Computed values

gas-phase reaction SePh2 → SePh + Ph; a collision-limit estimate on r²SCAN-D4//PBE0-D3(BJ) (remark: not checked against measurements); common logarithm of an upper bound on the high-pressure-limit rate constant in s⁻¹ at 200 °C: -12.1; common logarithm of an upper bound on the high-pressure-limit rate constant in s⁻¹ at 300 °C: -6.6; common logarithm of an upper bound on the high-pressure-limit rate constant in s⁻¹ at 400 °C: -2.7